Task: estimate the DD-PBE0 on HSE06 geometries result for Pd on Hf's site in monoclinic HfO2 (space group P21/c) (charge +1, spin 1/2, about C1 symmetry, nucleus: Hf with 7 O at 2.03 to 2.33 Å, 2.33 Å from the atom with the most spin).
Answer: spin-up minus spin-down electron count in the atom's Voronoi cell -0.009 electrons

Q: What does DD-PBE0 on HSE06 geometries give for an Ag substitutional on Ga in β-Ga₂O₃ (space group C2/m) (charge 0, spin 1, on the Ga site with 6 O at a mean 2.00 Å, about Cs symmetry, nucleus: Ag with 6 O at 2.08 to 2.18 Å, part of the defect and with the most spin)?
A: The spin-up minus spin-down electron count in the atom's Voronoi cell is 0.863 electrons.